DFT results

Formula, Theory, Remark, Specific heat capacity in the harmonic approximation at 100 K [J/(g K)], Specific heat capacity in the harmonic approximation at 150 K [J/(g K)], Specific heat capacity in the harmonic approximation at 200 K [J/(g K)], Specific heat capacity in the harmonic approximation at 250 K [J/(g K)], Specific heat capacity in the harmonic approximation at room temperature [J/(g K)], Specific heat capacity in the harmonic approximation at 400 K [J/(g K)]
amorphous Ti-Al-O (cation ratio Ti:Al = 56:44), r2SCAN+rVV10, a learned potential made the glass, 0.225, 0.387, 0.523, 0.630, 0.712, 0.821